Q: What does GGA-PBE give for the (110) surface of Li2AgSn (F-43m) (7.0 Å film)?
A: The average nearest-neighbor distance is 2.734 angstrom, the extent of the slab's atomic coordinates along the surface normal is 5.059 angstrom and the shortest nearest-neighbor distance is 2.666 angstrom.

Q: What does GGA-PBEsol give for the (10-10) surface of InGa5N6 (P31m) (9.7 Å film)?
A: The average nearest-neighbor distance is 1.913 angstrom, the extent of the slab's atomic coordinates along the surface normal is 8.527 angstrom and the shortest nearest-neighbor distance is 1.831 angstrom.

Task: estimate the r²SCAN+D3(BJ) result for a sheet of InSbSe3 (R3m) (2 layers).
Answer: average nearest-neighbor distance 2.758 angstrom, vertical distance between the top and bottom atoms 16.07 angstrom and mean layer spacing 9.519 angstrom

Q: What does GGA-PBE give for the (101) surface of SrFe2As2 (I4/mmm) (3.8 Å film) (remark: doubtful)?
A: The average nearest-neighbor distance is 2.497 angstrom, the extent of the slab's atomic coordinates along the surface normal is 3.438 angstrom and the shortest nearest-neighbor distance is 2.287 angstrom.

Task: estimate the rev-vdW-DF2 result for a sheet of orthorhombic Sb2Se3 (Pnma) (2 layers).
Answer: average nearest-neighbor distance 2.686 angstrom, vertical distance between the top and bottom atoms 11.34 angstrom and mean layer spacing 6.050 angstrom

Task: estimate the GGA-PBEsol result for the chalcopyrite copper gallium diselenide(110) surface (5.9 Å film).
Answer: average nearest-neighbor distance 2.367 angstrom, extent of the slab's atomic coordinates along the surface normal 4.560 angstrom and shortest nearest-neighbor distance 2.333 angstrom

Task: estimate the GGA-PBEsol result for the trigonal Ru2PtNi(11-20) surface (No. 156) (4.0 Å film).
Answer: average nearest-neighbor distance 2.419 angstrom, extent of the slab's atomic coordinates along the surface normal 2.702 angstrom and shortest nearest-neighbor distance 2.290 angstrom

Q: What does r²SCAN+D3(BJ) give for an ultrathin sheet of monoclinic ordered SnSe1.25S0.75 (No. 8) (3 layers)?
A: The average nearest-neighbor distance is 2.634 angstrom, the vertical distance between the top and bottom atoms is 15.50 angstrom and the mean layer spacing is 6.156 angstrom.

Q: What does GGA-PBEsol give for the (010) surface of TiAl2 (Cmmm) (6.0 Å film)?
A: The average nearest-neighbor distance is 2.719 angstrom, the extent of the slab's atomic coordinates along the surface normal is 4.198 angstrom and the shortest nearest-neighbor distance is 2.674 angstrom.

Q: What does GGA-PBEsol give for the (010) surface of Pt2In3Al (Cmmm) (6.3 Å film)?
A: The average nearest-neighbor distance is 2.605 angstrom, the extent of the slab's atomic coordinates along the surface normal is 5.365 angstrom and the shortest nearest-neighbor distance is 2.538 angstrom.

Q: What does GGA-PBE give for the orthorhombic NbW2(010) surface (No. 69) (4.6 Å film)?
A: The average nearest-neighbor distance is 2.637 angstrom, the extent of the slab's atomic coordinates along the surface normal is 2.338 angstrom and the shortest nearest-neighbor distance is 2.563 angstrom.

Task: estimate the GGA-PBEsol result for the (11-20) surface of PdTe2 (P-3m1) (10.1 Å film).
Answer: average nearest-neighbor distance 2.606 angstrom, extent of the slab's atomic coordinates along the surface normal 7.781 angstrom and shortest nearest-neighbor distance 2.587 angstrom

Q: What does GGA-PBEsol give for the (110) surface of ZrTaSi4 (F222) (8.5 Å film)?
A: The average nearest-neighbor distance is 2.546 angstrom, the extent of the slab's atomic coordinates along the surface normal is 7.707 angstrom and the shortest nearest-neighbor distance is 2.474 angstrom.

Task: estimate the GGA-PBEsol result for the (110) surface of L10 NiCu (P4/mmm) (7.0 Å film).
Answer: average nearest-neighbor distance 2.425 angstrom, extent of the slab's atomic coordinates along the surface normal 5.235 angstrom and shortest nearest-neighbor distance 2.401 angstrom

Task: estimate the PBE+D3(BJ) result for an ultrathin sheet of monoclinic Hf2TiSnS8 (No. 8) (1 layer).
Answer: average nearest-neighbor distance 2.493 angstrom, vertical distance between the top and bottom atoms 3.117 angstrom, cell length a 3.571 angstrom and unit-cell edge length b 12.43 angstrom

Task: estimate the r²SCAN result for the (0001) surface of alpha-quartz SiO2 (P3221) (9.1 Å film).
Answer: average nearest-neighbor distance 1.584 angstrom, extent of the slab's atomic coordinates along the surface normal 8.215 angstrom and shortest nearest-neighbor distance 1.513 angstrom

Q: What does GGA-PBE give for the bcc mercury(001) surface (3.8 Å film)?
A: The average nearest-neighbor distance is 3.477 angstrom, the extent of the slab's atomic coordinates along the surface normal is 2.164 angstrom and the shortest nearest-neighbor distance is 3.477 angstrom.

Q: What does GGA-PBEsol give for a (001) slab of cubic Ag (silver) (No. 225) (8.1 Å film)?
A: The average nearest-neighbor distance is 2.838 angstrom, the extent of the slab's atomic coordinates along the surface normal is 6.009 angstrom and the shortest nearest-neighbor distance is 2.838 angstrom.

Q: What does r²SCAN give for the (10-10) surface of ThRhAl (P-62m) (12.3 Å film)?
A: The average nearest-neighbor distance is 2.729 angstrom, the extent of the slab's atomic coordinates along the surface normal is 11.02 angstrom and the shortest nearest-neighbor distance is 2.570 angstrom.

Q: What does GGA-PBEsol give for a (100) slab of orthorhombic CoB (cobalt monoboride) (No. 62) (7.6 Å film)?
A: The average nearest-neighbor distance is 1.924 angstrom, the extent of the slab's atomic coordinates along the surface normal is 6.578 angstrom and the shortest nearest-neighbor distance is 1.808 angstrom.

Q: What does GGA-PBEsol give for the tetragonal ordered Hf0.5Ti0.5N(110) surface (No. 123) (8.8 Å film)?
A: The average nearest-neighbor distance is 2.085 angstrom, the extent of the slab's atomic coordinates along the surface normal is 6.672 angstrom and the shortest nearest-neighbor distance is 1.961 angstrom.

Task: estimate the GGA-PBEsol result for the rhombohedral Ta2BP(11-20) surface (No. 166) (5.0 Å film).
Answer: average nearest-neighbor distance 2.282 angstrom, extent of the slab's atomic coordinates along the surface normal 3.885 angstrom and shortest nearest-neighbor distance 2.142 angstrom

Q: What does GGA-PBE give for the (010) surface of KCO2 (Pbam) (16.6 Å film)?
A: The average nearest-neighbor distance is 1.650 angstrom, the extent of the slab's atomic coordinates along the surface normal is 15.08 angstrom and the shortest nearest-neighbor distance is 1.231 angstrom.

Q: What does GGA-PBE give for the tetragonal ordered Mo0.5W0.5Si2(100) surface (No. 129) (8.1 Å film)?
A: The average nearest-neighbor distance is 2.562 angstrom, the extent of the slab's atomic coordinates along the surface normal is 6.380 angstrom and the shortest nearest-neighbor distance is 2.522 angstrom.